First-principles data

According to LAK, Mg2P2O7 (C2/m) (keeping the Mg2As2O7 lattice) has a hole mass (harmonic mean over directions) of 2.613 m_e. At the PBEsol level, Ba2CoVO6 (Pmm2) shows a density of states within about 0.2 eV of the Fermi level of 0.274 states/eV per atom, a spin polarisation near the Fermi level of -55.33 % and a largest spin moment on one atom of 2.192 μB. At the SCAN level, In2Os2O7 (indium osmium oxide) (Fd-3m) (keeping the Bi2Os2O7 lattice) shows a net magnetic moment of 0.4 μB per atom. According to PBE, La2ScAl3O9 (lanthanum scandium aluminum oxide) (P-3m1) (remark: without LO-TO splitting) has a highest zone-center phonon frequency of 799 cm⁻¹. At the PBE level, L12 NiPt3 (remark: not the ground state) shows a lowest optical phonon at the zone centre (negative if imaginary) of 115.2 cm⁻¹. At the PBE+D3(BJ) level, MoSTe (Cm) shows a theoretical band gap of 0.7 eV. At the LAK level, intermetallic YNb (R-3m) shows a formation energy of 0.5 eV per atom. According to PBEsol, TaW4CN4 (P-6m2) has a density of states within about 0.2 eV of the Fermi level of 0.376 states/eV per atom. At the PET-OMAD-S (machine-learned potential) level, intermetallic Ti3PtAl4 (Pm) shows a volume of 15 Å³ per atom. As measured, AlTaO4 (alumotantite, Pbcn) has a density of 7.47 g/cm³. According to PBEsol, AlTaO4 (aluminum tantalum oxide) (P2/c) (remark: doubtful) has a density of 7.477 g/cm³. According to PBE, YAl3O6 (yttrium aluminum oxide) (C2/m) (+0.75% biaxial strain parallel to (001)) has an energy relative to the unstrained cell of 1.167 meV/atom and a mean in-plane stress, positive in tension of 2.383 GPa. At the PBEsol level, ordered Mg0.25Cd0.25Zn0.5O (P3m1) (uniaxially strained by +2.25% along [11-20]) shows a mean transverse strain of -0.832 %.